At the DD-PBE0 on HSE06 geometries level, Ca on Hf's site next to interstitial Cu in monoclinic HfO2 in P21/c (charge +2, spin 1/2, about C1 symmetry, nucleus: Hf with 7 O at 2.04 to 2.23 Å, 2.1 Å from the atom with the most spin) (remark: the isotropic part lacks core polarization) shows a Hf-177 isotropic HFCC of -13.9 MHz and a ¹⁷⁷Hf dipolar HFC A_dip (A∥ = A_iso + 2A_dip) of -0.58 MHz.

According to HSE06 ΔSCF, an O atom (bonded to 3 La at 2.26 to 2.56 Å; 2.4 Å from the defect's centre; 5.3 Å into the amorphous La2O3 from the interface) at an O vacancy (charge +1; spin moment 1 μB; 3.5 Å into the amorphous La2O3 from the interface) in a stack of a-La2O3/a-HfO2 stack (remark: atoms' shifts narrowly missed their lab check; one small model of the interface; the mean of any spin-split line) has an O 1s core-level shift with respect to the mean binding energy in the interior of a-La2O3 without the defect of -0.26 eV.